Calculated properties

| Compound | System | Method | Remark | Base-10 logarithm of the limiting high-pressure rate constant k$_{∞}$ in cm³ molecule⁻¹ s⁻¹ at 100 °C | Base-10 logarithm of the limiting high-pressure rate constant k$_{∞}$ in cm³ molecule⁻¹ s⁻¹ at 200 °C | Base-10 logarithm of the limiting high-pressure rate constant k$_{∞}$ in cm³ molecule⁻¹ s⁻¹ at 300 °C | Base-10 logarithm of the limiting high-pressure rate constant k$_{∞}$ in cm³ molecule⁻¹ s⁻¹ at 400 °C |
|---|---|---|---|---|---|---|---|
| the gas-phase reaction MoO2(acac)2 + C6H5OH → MoO(OC6H5)(acac)2(OH) | second reactant: a molecular model of a phenolic hydroxyl; surface modeled: an oxidised carbon mask, or a resist; acac: acetylacetonate | transition-state theory with Eckart tunneling on PBE0-D3(BJ)//ωB97X-D3(BJ) | not checked against measurements | -28.5 | -26.2 | -24.6 | -23.4 |